DFT results

With GGA-PBE, we obtain for Sr₂RuSnO₆ (C2/m) a d_min(Sn–first shell) of 2.084 Å and a maximum first-shell Sn–neighbour separation r_max of 2.094 Å. With GGA-PBE, we obtain for Sn₃GeSi₂N₈ (Pm) a d_min(Sn–first shell) of 1.988 Å and a maximum first-shell Sn–neighbour separation r_max of 2.124 Å. With GGA-PBEsol, we obtain for Ni₄AgCuSn₂ (Pm) a d_min(Sn–first shell) of 2.574 Å and a maximum first-shell Sn–neighbour separation r_max of 2.782 Å. With GGA-PBE, we obtain for SnGeSi₁₀ (Cm) a d_min(Sn–first shell) of 2.527 Å and a maximum first-shell Sn–neighbour separation r_max of 2.579 Å. With PBE+D3(BJ), we obtain for NbSnS2Se2 (P2/m) a d_min(Sn–first shell) of 2.611 Å and a maximum first-shell Sn–neighbour separation r_max of 2.743 Å. With r²SCAN, we obtain for SnSi3O8 (C2/m) a d_min(Sn–first shell) of 2.000 Å and a maximum first-shell Sn–neighbour separation r_max of 2.036 Å. With GGA-PBEsol, we obtain for Sn3Ge3N8 (Pm) a d_min(Sn–first shell) of 1.992 Å and a maximum first-shell Sn–neighbour separation r_max of 2.079 Å. Calculations on Sn₅Si₆ (C2/c) with GGA-PBEsol yield a d_min(Sn–first shell) of 2.737 Å and a maximum first-shell Sn–neighbour separation r_max of 3.288 Å. Calculations on PtCu3Sn4 (P2/m) with GGA-PBE yield a d_min(Sn–first shell) of 2.719 Å and a maximum first-shell Sn–neighbour separation r_max of 2.784 Å. Calculations on SnMoSe4 (P21/m) with PBE+D3(BJ) yield a d_min(Sn–first shell) of 2.660 Å and a maximum first-shell Sn–neighbour separation r_max of 2.679 Å. Calculations on Sn₄Ge₉Si₃ (Cm) with GGA-PBE yield a d_min(Sn–first shell) of 2.604 Å and a maximum first-shell Sn–neighbour separation r_max of 2.795 Å. Calculations on ZnSnAl₄O₈ (C2/m) with GGA-PBEsol yield a d_min(Sn–first shell) of 2.277 Å and a maximum first-shell Sn–neighbour separation r_max of 2.285 Å. Calculations on SnSi₂O₆ (C2) with GGA-PBE yield a d_min(Sn–first shell) of 1.952 Å and a maximum first-shell Sn–neighbour separation r_max of 1.953 Å. With GGA-PBE, we obtain for Sn2HfGeN4 (Cm) a d_min(Sn–first shell) of 2.234 Å and a maximum first-shell Sn–neighbour separation r_max of 2.303 Å.